(101) face of α-cristobalite (SiO2) bearing 4.9 single silanols (≡Si–OH) per square nanometre, reaction O-WF5* + H → O-WF4* + HF (ligand's removal by a hydrogen atom; following O-H* + WF6 → O-WF5* + HF; the grafted W is bonded to one O of the surface), 1.63 nm² cell / RPBE//r2SCAN+rVV10 (remark: not checked against measurements; no other adsorption site was searched) / adsorption energy before reaction (negative if bound): 0.02 eV
hydrogen-passivated germanium (110) surface outside the reaction site, reaction GeH3CH3(g) → GeH2CH3* + H* (dissociative adsorption) at two bonded surface atoms (bare Ge and bare Ge), 1.36 nm² cell / r2SCAN+rVV10 (remark: not checked against measurements) / adsorption energy before reaction (negative if bound): -0.47 eV / reaction energy (from the separated reactants to the product): -1.74 eV
hydrogen-passivated silicon (111) surface outside the reaction site, reaction SiCl4(g) → SiCl3* + Cl* (dissociative adsorption) at two neighbouring top atoms (bare Si and bare Si), 1.15 nm² cell / RPBE//r2SCAN+rVV10 (remark: not checked against measurements) / adsorption energy before reaction (negative if bound): 0.20 eV / reaction energy (from the separated reactants to the product): -1.66 eV
otherwise H-covered 4H-SiC(0001), reaction SiHCl3(g) → SiCl3* + H* (dissociative adsorption) at two neighbouring top atoms (bare Si and bare Si), 0.98 nm² cell / rev-vdW-DF2//r2SCAN+rVV10 (remark: not checked against measurements; its electronic state is in doubt) / adsorption energy before reaction (negative if bound): -0.34 eV / reaction energy (from the separated reactants to the product): -2.73 eV
otherwise H-passivated Si(001)-2×1 surface, reaction SiH4(g) → SiH3* + H* (dissociative adsorption) at the two atoms of one dimer (bare Ge and bare Ge), 2.36 nm² cell / HSE06-D3(BJ)//r2SCAN+rVV10 (remark: not checked against measurements) / adsorption energy before reaction (negative if bound): -0.40 eV / reaction energy (from the separated reactants to the product): -1.92 eV
otherwise H-covered GaN(0001), reaction AlCH3(g) + NH2* → NH(AlH(CH3))* (insertion in a surface bond) at a surface Ga atom, H on three top atoms in four, a neighbouring Ga bears H, 1.05 nm² cell / r2SCAN+rVV10 (remark: not checked against measurements; the surface rearranged as it relaxed) / adsorption energy before reaction (negative if bound): -3.91 eV / reaction energy (from the separated reactants to the product): -3.57 eV
β-Si3N4(10-10) surface with 4.5 NH2/nm² and 4.5 NH/nm², reaction N-H* + Hf(NMe2)4 → N-Hf(NMe2)3* + HNMe2 (first ligand exchange), 1.32 nm² cell / rev-vdW-DF2//r2SCAN+rVV10 (remark: not checked against measurements) / adsorption energy before reaction (negative if bound): -0.85 eV / reaction energy (from the separated reactants to the separated products): -0.58 eV / reaction energy (from the separated reactants to the separated products, at the best site found): -0.85 eV / reaction energy (from the separated reactants to the adsorbed products, before desorption): -1.31 eV / desorption energy of the gaseous product: 0.73 eV
Si(001)-(2×1) with H on the surrounding sites and one subsurface Sn atom right under the reaction site, reaction SiHCl3(g) → SiHCl2* + Cl* (dissociative adsorption) at the two atoms of one dimer (bare Si and bare Si), 2.36 nm² cell / HSE06-D3(BJ)//r2SCAN+rVV10 (remark: not checked against measurements) / adsorption energy before reaction (negative if bound): -0.55 eV / reaction energy (from the separated reactants to the product): -2.62 eV